lanthanum nickel manganese sulfide (La₂NiMnS₆) in Fm-3m, #225; DFT-PBEsol; electronic DOS in a window of about ±0.2 eV centered on the Fermi energy: 0.338 states/eV per atom; spin polarisation of the electronic states near the Fermi level: -12.97 %; highest spin magnetic moment among all atomic sites: 2.884 μB
tantalum vanadium oxide (TaVO₄) in Cmmm, #65; DFT-PBEsol; electronic DOS in a window of about ±0.2 eV centered on the Fermi energy: 0.545 states/eV per atom; spin polarisation of the electronic states near the Fermi level: 93.89 %; highest spin magnetic moment among all atomic sites: 1.689 μB
ReSSe in P-6m2; optB88-vdW; electronic DOS in a window of about ±0.2 eV centered on the Fermi energy: 1.030 states/eV per atom; modulus of rigidity (Hill average): 9.55 GPa; Young's modulus (Voigt–Reuss–Hill average): 26.48 GPa; elastic stiffness c11: 52.26 GPa; elastic stiffness c12: 43.96 GPa; elastic stiffness c13: 25.32 GPa
La2Co3Cu3 in Pmmm, -1.2% biaxial strain in the (001) plane; DFT (LDA) (remark: doubtful); electronic DOS in a window of about ±0.2 eV centered on the Fermi energy: 0.587 states/eV per atom; mean in-plane stress (negative in compression): -2.147 GPa
D03 AlCu₃; DFT-PBE; electronic DOS in a window of about ±0.2 eV centered on the Fermi energy: 0.264 states/eV per atom; mean magnitude of the group velocity on the Fermi surface: 11.71 10⁵ m/s
RhCu in Pmma, +2.4% uniaxial strain along [010]; DFT-PBEsol; electronic DOS in a window of about ±0.2 eV centered on the Fermi energy: 1.343 states/eV per atom; mean magnitude of the group velocity on the Fermi surface: 2.470 10⁵ m/s; spin polarisation of the electronic states near the Fermi level: -12.10 %; highest spin magnetic moment among all atomic sites: 0.639 μB
cubic RuBaO₃; DFT-PBE (remark: doubtful); electronic DOS in a window of about ±0.2 eV centered on the Fermi energy: 0.542 states/eV per atom; highest spin magnetic moment among all atomic sites: 1.078 μB
MoWN₂Br₂ in P-6m2, #187, at 5 GPa; PBE+D3(BJ); electronic DOS in a window of about ±0.2 eV centered on the Fermi energy: 0.655 states/eV per atom
PdLiAl4 in R-3m, at 7.5 GPa; SCAN; electronic DOS in a window of about ±0.2 eV centered on the Fermi energy: 0.332 states/eV per atom
yttrium manganese antimonide (YMn₂Sb₂) in P-3m1, #164, at 6 GPa; DFT-PBE; electronic DOS in a window of about ±0.2 eV centered on the Fermi energy: 0.631 states/eV per atom; highest spin magnetic moment among all atomic sites: 3.336 μB
TaOTe in Pmn2₁, #31, on the lattice of TaOSe; DFT-PBE; electronic DOS in a window of about ±0.2 eV centered on the Fermi energy: 0.588 states/eV per atom
VSnSe4 in P3m1; DFT (r2SCAN); electronic DOS in a window of about ±0.2 eV centered on the Fermi energy: 0.423 states/eV per atom; spin polarisation of the electronic states near the Fermi level: 71.11 %; highest spin magnetic moment among all atomic sites: 1.432 μB
Na6ZnSn2 in C2/m; DFT-PBE; electronic DOS in a window of about ±0.2 eV centered on the Fermi energy: 0.106 states/eV per atom
MoVS4 in P-6m2, -1% uniaxial strain along [1-100]; PBE+D3(BJ); electronic DOS in a window of about ±0.2 eV centered on the Fermi energy: 0.315 states/eV per atom; spin polarisation of the electronic states near the Fermi level: -33.57 %; highest spin magnetic moment among all atomic sites: 0.677 μB; total energy per atom referenced to zero strain: 1.084 meV/atom; uniaxial stress (+ tensile, − compressive): -1.961 GPa
ordered Ba₀.₅Sr₀.₅Si₂ in P-3m1, #164; r2SCAN+rVV10; electronic DOS in a window of about ±0.2 eV centered on the Fermi energy: 0.238 states/eV per atom
Pb₂SbCl in P4/mmm, #123; PW91; electronic DOS in a window of about ±0.2 eV centered on the Fermi energy: 0.270 states/eV per atom
neodymium palladium silicide (NdPd₂Si₂) in I4/mmm, #139, +0.8% biaxial strain in the (001) plane; DFT-PBEsol; electronic DOS in a window of about ±0.2 eV centered on the Fermi energy: 1.402 states/eV per atom; spin polarisation of the electronic states near the Fermi level: 55.40 %; highest spin magnetic moment among all atomic sites: 2.993 μB; total energy per atom referenced to zero strain: 0.727 meV/atom; mean in-plane stress (negative in compression): 1.074 GPa
sodium lithium cobalt oxide (NaLiCo₂O₄) in Pmm2, #25; DFT-PBE (remark: doubtful); electronic DOS in a window of about ±0.2 eV centered on the Fermi energy: 0.389 states/eV per atom
europium selenide (EuSe) in Fm-3m, #225; DFT-PBE (remark: doubtful); electronic DOS in a window of about ±0.2 eV centered on the Fermi energy: 0.084 states/eV per atom; spin polarisation of the electronic states near the Fermi level: 95.86 %
TiTaCN in R3m, at 6 GPa; DFT-PBE; electronic DOS in a window of about ±0.2 eV centered on the Fermi energy: 0.312 states/eV per atom; mean magnitude of the group velocity on the Fermi surface: 7.131 10⁵ m/s
iron nickel boride (FeNiB₂) in Imma, #74, +4.5% biaxial strain in the (001) plane; DFT-PBEsol; electronic DOS in a window of about ±0.2 eV centered on the Fermi energy: 0.491 states/eV per atom; spin polarisation of the electronic states near the Fermi level: -51.26 %; highest spin magnetic moment among all atomic sites: 0.888 μB; total energy per atom referenced to zero strain: 45.63 meV/atom; mean in-plane stress (negative in compression): 19.56 GPa
A15-type V₃Ge; LDA (VWN); electronic DOS in a window of about ±0.2 eV centered on the Fermi energy: 1.508 states/eV per atom
Ti₅C₂N₃ in I4/mmm, #139; DFT-PBE; electronic DOS in a window of about ±0.2 eV centered on the Fermi energy: 0.353 states/eV per atom
IrNi₂Cu₂Al₅ intermetallic in Cm, #8, -2% biaxial strain in the (001) plane; DFT (r2SCAN); electronic DOS in a window of about ±0.2 eV centered on the Fermi energy: 0.346 states/eV per atom
ZrHfGeN in R3m; DFT (r2SCAN); electronic DOS in a window of about ±0.2 eV centered on the Fermi energy: 0.382 states/eV per atom; mean magnitude of the group velocity on the Fermi surface: 6.431 10⁵ m/s
Y₃ScCu₄ intermetallic in Im-3m, #229, +1.5% biaxial strain in the (001) plane; DFT (r2SCAN); electronic DOS in a window of about ±0.2 eV centered on the Fermi energy: 0.604 states/eV per atom; total energy per atom referenced to zero strain: 3.028 meV/atom; mean in-plane stress (negative in compression): 1.735 GPa
LaRhIn in P-62m; optB88-vdW; electronic DOS in a window of about ±0.2 eV centered on the Fermi energy: 0.792 states/eV per atom
GaBNSb in P3m1, #156; WC; electronic DOS in a window of about ±0.2 eV centered on the Fermi energy: 0.139 states/eV per atom
NbMoCN in P4/mmm, #123; DFT-PBE; electronic DOS in a window of about ±0.2 eV centered on the Fermi energy: 0.659 states/eV per atom; mean magnitude of the group velocity on the Fermi surface: 5.087 10⁵ m/s
ZrSi₄C₂Ge₃ in R3m, #160; vdW-DF; electronic DOS in a window of about ±0.2 eV centered on the Fermi energy: 0.411 states/eV per atom
gallium arsenide (GaAs) in Fm-3m, #225, on the lattice of InAs; DFT-PBEsol; electronic DOS in a window of about ±0.2 eV centered on the Fermi energy: 0.678 states/eV per atom; mean magnitude of the group velocity on the Fermi surface: 8.619 10⁵ m/s
NiCoGeSi in Pm, #6; DFT-PBE; electronic DOS in a window of about ±0.2 eV centered on the Fermi energy: 0.363 states/eV per atom